r²SCAN+rVV10, for its lowest face predicts that tetragonal PbSi₃ (P4̄m2) has a specific surface energy of 0.79 J/m2 and a Φ of 4.62 eV.

r²SCAN+rVV10, for its lowest face gives orthorhombic Cd₂ZnSe₃ (Imm2) a specific surface energy of 0.48 J/m2 and an ionisation energy (IE) for this crystal face of 5.94 eV.

When TaN (phase not stated) is measured, the work function is 4.3 eV (film, approximate, gate metal). r²SCAN, for its lowest face gives hexagonal tantalum mononitride (P6̄2m) a specific surface energy of 2.58 J/m2 and a Φ of 4.01 eV.

r²SCAN, for its lowest face gives RuNbO4 (Cmmm) a specific surface energy of 0.88 J/m2 and a Φ of 5.08 eV.

r²SCAN, for its lowest face predicts that tetragonal TiTaCu (P4/nmm) has a specific surface energy of 2.15 J/m2 and a Φ of 4.43 eV.

r²SCAN+rVV10, for its lowest face gives Bi3Te4 (R-3m) a specific surface energy of 0.17 J/m2 and a Φ of 4.43 eV.

r²SCAN+rVV10, for its lowest face gives CaMgSb (I4/mmm) a specific surface energy of 0.58 J/m2 and a Φ of 2.56 eV.

r²SCAN, for its lowest face predicts that tetragonal Ba₃Sc₂O₆ (I4/mmm) has a specific surface energy of 0.56 J/m2 and an ionisation energy (IE) for this crystal face of 4.01 eV.

r²SCAN, for its lowest face predicts that orthorhombic Zr₄Ga₃Ge (Pmm2) has a specific surface energy of 1.59 J/m2 and a Φ of 3.16 eV.

r²SCAN, for its lowest face gives HgCd3 (P63/mmc) a specific surface energy of 0.28 J/m2 and a Φ of 3.85 eV.

r²SCAN+rVV10, for its lowest face gives tetragonal FeCo₈ (I4/mmm) a specific surface energy of 2.77 J/m2 and a Φ of 4.95 eV.